Ba3Rh9Zn2In4 [Cmmm] by r²SCAN -> shear elastic modulus 46 GPa, tensile modulus 121 GPa